Simulation summary

1. NH3 adsorbed on AlN(0001), with three F for every four top Al atoms, coverage 1.00 per nm², intact: rev-vdW-DF2//r²SCAN+rVV10 (remark: not checked against measurements; the slab has an unscreened polarization field; a bond of the surface opens) adsorption energy (negative if bound) -2.52 eV
2. PCl3/Si(100)-(2×1)-H (one H bonded to each dimer atom), molecularly adsorbed at 0.85 per nm²: ωB97M-V//r²SCAN+rVV10 (remark: not checked against measurements; at best metastable, as a reacted form is lower in r2SCAN+rVV10) adsorption energy (negative if bound) -0.39 eV
3. Ni(111) with adsorbed H2O2: rev-vdW-DF2 (remark: this method missed its lab check) adsorption energy E_ads (negative = bound) -0.56 eV, formation energy (reference species: H2O(g), H2(g)) 2.88 eV
4. pyrrole adsorbed on hydroxylated anatase TiO2(001), with 4.7 terminal OH per nm², coverage 0.78 per nm², intact: r²SCAN+rVV10 (remark: not checked against measurements; the real surface's reconstruction is left out) adsorption energy (negative if bound) -0.72 eV
5. O3 adsorbed on fluorinated α-Al2O3(0001), with 15.3 bridging F per nm², coverage 0.73 per nm², intact: rev-vdW-DF2//r²SCAN+rVV10 (remark: not checked against measurements) adsorption energy (negative if bound) -0.14 eV
6. EtCOOH adsorbed on amorphous SiO2 with 4.1 Si-CH3 per nm², molecularly adsorbed at 0.69 per nm²: r²SCAN+rVV10 (remark: not checked against measurements; one small patch, and a learned potential made the glass; at best metastable, as a reacted form is lower in r2SCAN+rVV10) adsorption energy (negative if bound) -0.63 eV
7. SiI3CH2CHCH2 adspecies on the Si termination of CoSi2(111): optB88-vdW//rev-vdW-DF2 (remark: the same calculation in rev-vdW-DF2 missed its lab check) adsorption energy E_ads (negative = bound) -0.90 eV, ΔE_form (ref. CH4(g), SiH4(g), HI(g), H2(g)) -0.19 eV
8. cyclo[CH2CH2CH2CH2CH2CH2] adsorbed on Si-terminated TiSi(210) (axes b < c < a): rev-vdW-DF2 (remark: this method missed its lab check) adsorption energy E_ads (negative = bound) -0.60 eV, formation energy (reference species: CH4(g), H2(g)) 3.21 eV
9. SiF3CH3* on the Si-terminated RhSi(011) surface (MnP structure type, axes b < a < c): rev-vdW-DF2 (remark: this method missed its lab check) adsorption energy E_ads (negative = bound) -0.32 eV, ΔE_form (ref. CH4(g), SiH4(g), HF(g), H2(g)) -4.19 eV
10. 3-hexyne adsorbed on bare Cu(111), molecularly adsorbed at 0.67 per nm²: rev-vdW-DF2 (remark: the same calculation in r2SCAN+rVV10 missed its lab check) adsorption energy (negative if bound) -1.52 eV
11. MoOCl4 adsorbed on Mo(321) precovered with 10.8 O per nm², 1.11 nm² cell: RPBE//rev-vdW-DF2 (remark: the same calculation in rev-vdW-DF2 missed its lab check on clean surfaces; the layer rearranges into a higher form than its reference, and a lower one may exist; it may split as it lands) adsorption energy E_ads (negative = bound) -0.85 eV, weakening of adsorption relative to the clean surface (positive if weaker) 3.80 eV
12. pyridine adsorbed on bare rutile SnO2(110), molecularly adsorbed at 0.78 per nm²: RPBE-D3//r²SCAN+rVV10 (remark: depends on the slab's thickness) adsorption energy (negative if bound) -1.63 eV
13. Si0.5Ge0.5(100)-(2×1) with H-capped dimers (one H per dimer atom) and adsorbed SF4, molecularly adsorbed at 0.82 per nm²: ωB97M-V//r²SCAN+rVV10 (remark: not checked against measurements; one random arrangement of the alloy; at best metastable, as a reacted form is lower in r2SCAN+rVV10) adsorption energy (negative if bound) -0.31 eV
14. CH3CH(CH3)OH* on PhEt-covered Ru(0001) (1.3 PhEt nm⁻²), 1.59 nm² cell, PhEt: ethylbenzene: optB88-vdW//rev-vdW-DF2 (remark: the same calculation in rev-vdW-DF2 missed its lab check on clean surfaces) adsorption energy E_ads (negative = bound) -0.89 eV
15. Hf(NEtMe)4 adsorbed on bare Ge(100), with buckled dimers (p(2×2)), molecularly adsorbed at 0.39 per nm²: r²SCAN+rVV10 (remark: this method missed its lab check) adsorption energy (negative if bound) -2.71 eV
16. Hf(OMe)4 adsorbed on amorphous HfO2 with 6.7 OH per nm², molecularly adsorbed at 0.84 per nm²: HSE06-D3//r²SCAN+rVV10 (remark: not checked against measurements; one small patch, and a learned potential made the glass; counts from the monomer, though the vapour can be largely dimers) adsorption energy (negative if bound) -3.30 eV
17. NH3 adsorbed on Ti5Si3(0001) exposing both Si and Ti atoms: optB88-vdW//rev-vdW-DF2 (remark: the same calculation in rev-vdW-DF2 missed its lab check; the program warned about an electronic state) adsorption energy E_ads (negative = bound) -1.26 eV
18. HfCp2Cl2 adsorbed on W(110), with half a layer of O in threefold hollows (2×1), molecularly adsorbed at 0.88 per nm²: r²SCAN+rVV10 (remark: not checked against measurements) adsorption energy (negative if bound) -1.59 eV
19. CO on O/Ir(111) at an O precoverage of 5.8 atoms/nm², in-plane cell area 1.03 nm²: rev-vdW-DF2 (remark: this method missed its lab check on clean surfaces) adsorption energy E_ads (negative = bound) -2.12 eV, weakening of adsorption relative to the clean surface (positive if weaker) 0.06 eV
20. HI on I/Rh(111) at an I precoverage of 6.0 atoms/nm², in-plane cell area 1.01 nm²: RPBE//rev-vdW-DF2 (remark: the same calculation in rev-vdW-DF2 missed its lab check on clean surfaces) adsorption energy E_ads (negative = bound) 0.37 eV
21. SiH3(NMe2) adsorbed on hydroxylated bixbyite Y2O3(111), with 3.1 bridging OH per nm², molecularly adsorbed at 0.52 per nm²: ωB97M-V//r²SCAN+rVV10 (remark: not checked against measurements) adsorption energy (negative if bound) -1.56 eV
22. SiCl4 adsorbed on TiN(111), with a full layer of O in the places of the next N, coverage 1.08 per nm², intact: RPA@PBEsol//r²SCAN+rVV10 (remark: not checked against measurements; an idealized termination) adsorption energy (negative if bound) -0.37 eV
23. CH3I adsorbed on C49 TiSi2(021) with Si termination (a < c < b setting): RPBE//rev-vdW-DF2 (remark: the same calculation in rev-vdW-DF2 missed its lab check) adsorption energy E_ads (negative = bound) 0.09 eV, formation energy relative to CH4(g), HI(g) and H2(g) 0.83 eV
24. SiCl3CH2CHCH2 adsorbed on CoSi(100) exposing both Co and Si atoms: RPBE//rev-vdW-DF2 (remark: the same calculation in rev-vdW-DF2 missed its lab check; an adsorbed state has a lower form, perhaps behind a barrier) adsorption energy E_ads (negative = bound) -0.11 eV, ΔE_form (ref. CH4(g), SiH4(g), HCl(g), H2(g)) 1.02 eV
25. SiCl4 on hydroxylated h-La2O3(0001) (10.0 OH/nm²), molecularly adsorbed at 0.83 per nm²: rev-vdW-DF2//r²SCAN+rVV10 (remark: not checked against measurements; one of several forms of this termination; the surface is metastable, as it has a lower form; at best metastable, as a reacted form is lower in r2SCAN+rVV10; a bond of the surface opens) adsorption energy (negative if bound) -2.28 eV
26. NiF2 adsorbed at the Ni-terminated (100) face of δ-Ni2Si, with axes b < a < c: rev-vdW-DF2 (remark: this method missed its lab check; a pose with a barely broken bond is lower; some starts fell apart, so it may be short-lived) adsorption energy E_ads (negative = bound) -2.93 eV, formation energy, ΔE_form, using solid Ni, HF gas and H2 gas as references -0.37 eV
27. AlMe3 adsorbed on β-Si3N4(0001) with 6.0 F and 6.0 NH per nm², molecularly adsorbed at 0.67 per nm²: RPA+rSE@PBEsol//r²SCAN+rVV10 (remark: not checked against measurements; counts from the monomer, though the vapour can be largely dimers; at best metastable, as a reacted form is lower in r2SCAN+rVV10) adsorption energy (negative if bound) -0.66 eV
28. AlClF2 adsorbed on Al-terminated RuAl(100): r²SCAN+rVV10//rev-vdW-DF2 (remark: the same calculation in rev-vdW-DF2 missed its lab check) adsorption energy E_ads (negative = bound) -3.07 eV, reaction energy to form it from solid aluminum and gaseous HCl, HF and H2 -6.65 eV
29. HF/InP(110) adsorption system with a bare substrate, molecularly adsorbed at 0.68 per nm²: r²SCAN+rVV10 (remark: this method missed its lab check) adsorption energy (negative if bound) -0.68 eV
30. AlMe3 adsorbed on GaN(0001), with NH2 on three in four of the top Ga atoms and NH3 on the rest, molecularly adsorbed at 0.95 per nm²: RPA+rSE@PBEsol//r²SCAN+rVV10 (remark: not checked against measurements; the slab has an unscreened polarization field; counts from the monomer, though the vapour can be largely dimers) adsorption energy (negative if bound) -1.04 eV
31. AlH(N(CH3)2)2 surface species on (110)-oriented, Al/Co-terminated CoAl: optB88-vdW//rev-vdW-DF2 (remark: the same calculation in rev-vdW-DF2 missed its lab check; some starts fell apart, so it may be short-lived) adsorption energy E_ads (negative = bound) -3.28 eV, reaction energy to form it from solid aluminum and gaseous CH4, NH3 and H2 0.10 eV
32. Si(OEt)4 adsorbed on bare bixbyite In2O3(111), molecularly adsorbed at 0.56 per nm²: HSE06-D3//r²SCAN+rVV10 (remark: not checked against measurements) adsorption energy (negative if bound) -2.39 eV